{"formula": "H-passivated InN(0001), except at the reaction site", "case": "reaction CH3* + H* → CH4(g) (recombinative desorption) at two neighbouring top atoms (In-CH3 and In-H), H coverage of 3/4 monolayer, surface supercell of 1.30 nm²", "xc": "r²SCAN+rVV10", "zero-point correction to the activation barrier [eV]": -0.06, "zero-point correction to the reaction energy (to the separated products) [eV]": 0.08}